BaLuAgTe3 in Cmcm, no. 63
functional: r2SCAN
E_form: -1.42 eV per atom

MnCo in Pm-3m
functional: r2SCAN
E_form: -0.12 eV per atom

ordered Mg0.5Zn0.5SiP2 in Pc, no. 7
functional: r2SCAN+rVV10
E_form: -0.44 eV per atom

ordered InAs0.5P0.5 in P3m1, no. 156
functional: r2SCAN+rVV10
E_form: -0.34 eV per atom